Calculated properties

With r2SCAN+rVV10, we obtain for Pd$_2$TiZr$_2$Si$_3$ (space group Cmc2$_1$) (on the lattice of Zr2TiCo2Si3) a density of states within about 0.4 eV of the Fermi level of 0.415 states/eV per atom.
Calculations on Ni$_3$Ir$_8$ (space group C2/m) (at 5 GPa) with DFT (LDA) yield a density of states within about 0.4 eV of the Fermi level of 1.177 states/eV per atom.
Calculations on MnCr2GeS6 (space group R3) (R3 order with 38% unlike pairs) with DFT (r2SCAN) yield a density of states within about 0.4 eV of the Fermi level of 0.291 states/eV per atom, a spin polarisation near the Fermi level of 47.91 %, a largest spin moment on one atom of 4.259 μB and an energy relative to the R3 order with 100% unlike pairs of 1.360 meV/atom.
Calculations on MgNi2Te3 (space group P6322) (+0.8% biaxial strain in the (0001) plane) with PBEsol+SOC yield a density of states within about 0.4 eV of the Fermi level of 0.603 states/eV per atom, an energy relative to the unstrained cell of 0.882 meV/atom and a mean in-plane stress, positive in tension of 0.926 GPa.
With DFT (r2SCAN), we obtain for Mo$_2$CAs (space group Pmm2) a density of states within about 0.4 eV of the Fermi level of 0.442 states/eV per atom.
Calculations on FeCaOS (space group Cmc2$_1$) (on the lattice of CaCoOS) with DFT-PBEsol yield a density of states within about 0.4 eV of the Fermi level of 0.600 states/eV per atom and a largest spin moment on one atom of 2.739 μB.
With DFT-PBEsol, we obtain for TaTi3SiC2 (space group Cmcm) a density of states within about 0.4 eV of the Fermi level of 0.405 states/eV per atom, a shear modulus (Hill average) of 122.0 GPa, a Young's modulus (Hill average) of 306.9 GPa, a Poisson's ratio (Hill average) of 0.257, a longitudinal speed of sound in a polycrystal of 7.253 km/s and a transverse speed of sound in a polycrystal of 4.146 km/s.
Calculations on In$_2$B$_6$N$_5$P$_3$ (space group P3m1) with GFN1-xTB (tight binding) yield a density of states within about 0.4 eV of the Fermi level of 0.061 states/eV per atom.
Calculations on Ni$_2$ScSi$_3$ (space group I4/mmm) with MS2 yield a density of states within about 0.4 eV of the Fermi level of 0.460 states/eV per atom.
With DFT (LDA), we obtain for CuNbMo14 (space group Cmmm) a density of states within about 0.4 eV of the Fermi level of 0.696 states/eV per atom.
Calculations on ordered Mo$_{0.25}$W$_{0.75}$Te$_2$ (space group Pm) with BEEF-vdW yield a density of states within about 0.4 eV of the Fermi level of 0.282 states/eV per atom.
With LAK, we obtain for MnAcTeO$_6$ (space group P312) (remark: doubtful: the average over energy may be far from the value at the Fermi level itself, and can even change the other way) a density of states within about 0.4 eV of the Fermi level of 0.274 states/eV per atom.
Calculations on Zn$_2$SnPb$_3$Te$_6$ (space group P3m1) with DFT-PBEsol yield a density of states within about 0.4 eV of the Fermi level of 0.222 states/eV per atom.
With LDA (VWN), we obtain for Ga$_3$FeMn$_2$ (space group P4/mmm) a density of states within about 0.4 eV of the Fermi level of 0.751 states/eV per atom, a spin polarisation near the Fermi level of -32.67 % and a largest spin moment on one atom of 2.504 μB.
Calculations on In$_2$AuAg$_3$MgCa (space group R$\bar{3}$m) with rMS-RPBEl yield a density of states within about 0.4 eV of the Fermi level of 0.305 states/eV per atom.
With PBEsol+SOC, we obtain for Fe9Co2Mn (space group P4/mmm) a density of states within about 0.4 eV of the Fermi level of 0.983 states/eV per atom, a largest spin moment on one atom of 2.575 μB and a largest orbital moment on one atom, in size of 0.075 μB.
Calculations on Ti$_3$N$_2$O (space group C2/m) with DFT (LDA) yield a density of states within about 0.4 eV of the Fermi level of 0.442 states/eV per atom.
Calculations on Ru$_4$YSi$_6$ (space group I$\bar{4}$2m) with vdW-DF-cx yield a density of states within about 0.4 eV of the Fermi level of 0.371 states/eV per atom.
With rev-vdW-DF2, we obtain for Al3B3N4As2 (space group P3m1) (-1.5% biaxial strain in the (0001) plane) a density of states within about 0.4 eV of the Fermi level of 0.099 states/eV per atom, an energy relative to the unstrained cell of 5.507 meV/atom and a mean in-plane stress, positive in tension of -5.267 GPa.
With DFT-PBEsol, we obtain for AgNiPt$_4$ (space group P4/mmm) (spins alternating (110) planes) (remark: doubtful: differences from other cells or methods may come from unequal k-meshes, smearings or other settings) a density of states within about 0.4 eV of the Fermi level of 1.253 states/eV per atom.
With LAK, we obtain for InBN$_2$ (space group P3m1) a density of states within about 0.4 eV of the Fermi level of 0.464 states/eV per atom.
With vdW-DF2, we obtain for Sn$_3$PdP$_4$ (space group Amm2) a density of states within about 0.4 eV of the Fermi level of 0.283 states/eV per atom.
With DFT-PBEsol, we obtain for La4Y2Si3Se3 (space group C2/m) a density of states within about 0.4 eV of the Fermi level of 0.417 states/eV per atom.
With HSE06+D3(BJ), we obtain for C4N5Te3 (space group P-1) (at 4.5 GPa) a density of states within about 0.4 eV of the Fermi level of 0.144 states/eV per atom.